Calculated properties

diffusion of the interstitial B along the Σ5 (310)[001] symmetric tilt grain boundary in fluorite CoSi2 by DFT-PBEsol (remark: not checked against measurements; a path might leave an antisite behind; the defect's lowest form includes an antisite, and might come apart; some host atoms leave their sites in the lowest form) -> migration barrier in the easiest direction minus the bulk's -0.75 eV, migration barrier in the easiest direction minus the bulk's, plus the segregation energy -1.63 eV